Computed values

DFT (r2SCAN) predicts that RbCd4As3 (space group R-3m) has a DOS within ~0.4 eV of E_F of 0.041 states/eV per atom.
DFT-PBEsol gives Nb₆SnPb (space group Pm-3) (remark: doubtful) a DOS within ~0.4 eV of E_F of 1.042 states/eV per atom.
DFT (LDA) predicts that Se substituting for S in lautite (CuAsS) (space group Pnma) (1 in 8) has a DOS within ~0.4 eV of E_F of 0.107 states/eV per atom.
DFT-PBEsol predicts that HfTi₂TaSi₈ (space group Pm) has a DOS within ~0.4 eV of E_F of 0.354 states/eV per atom.
DFT-PBEsol predicts that vanadium-site Mg (Mg_V) in a sheet of VCl₃ (25% Mg doping) (remark: doubtful) has a DOS within ~0.4 eV of E_F of 0.657 states/eV per atom and a spin polarization near the Fermi level of 100 %.
SCAN gives AgCuSn (space group I4/mmm) a DOS within ~0.4 eV of E_F of 0.317 states/eV per atom.
DFT-PBE gives Al-site Zn (Zn_Al) in B2 CoAl (space group Pm-3m) (12.5% Zn doping) a DOS within ~0.4 eV of E_F of 0.429 states/eV per atom.
PBE+D3(BJ) gives Sb-site As (As_Sb) in AgSbI₄ (space group P3m1) (on 1 of 4 sublattice sites) (remark: doubtful: the average over energy may be far from the value at the Fermi level itself, and can even change the other way) a DOS within ~0.4 eV of E_F of 0.473 states/eV per atom.
rSCAN gives B-site N (N_B) in LaB₁₂ (space group Fm-3m) (8.33% N doping) a DOS within ~0.4 eV of E_F of 0.099 states/eV per atom.
DFT-PBEsol predicts that Bi₂GaSbTe₆ (space group Cm) has a DOS within ~0.4 eV of E_F of 0.424 states/eV per atom.
GFN1-xTB (tight binding) gives a neutral Mo-on-Si antisite defect (Mo_Si) (site 2 of 4) in MoSi₄C₅ (space group P3m1) (cell size N_atoms = 40) a DOS within ~0.4 eV of E_F of 0.454 states/eV per atom.
DFT (r2SCAN) gives Ga-site Ge (Ge_Ga) in SrGaAl₂As (space group P3m1) (on 1 of 6 sublattice sites) a DOS within ~0.4 eV of E_F of 0.210 states/eV per atom.
DFT (r2SCAN) predicts that WMo₂VS₃O₅ (space group Cm) (remark: doubtful) has a DOS within ~0.4 eV of E_F of 0.177 states/eV per atom.
DFT-PBE gives B-site C (C_B) in Ni₂B (space group I4/mcm) (on 1 of 8 sublattice sites) a DOS within ~0.4 eV of E_F of 0.605 states/eV per atom.
DFT-PBEsol gives Ru-site Mn (Mn_Ru) in ReRuB₄ (space group P-6m2) (on 1 of 4 sublattice sites) a DOS within ~0.4 eV of E_F of 0.209 states/eV per atom.
PBE+D3(BJ) predicts that NbMo3S8 (space group Pmm2) (remark: doubtful) has a DOS within ~0.4 eV of E_F of 0.241 states/eV per atom.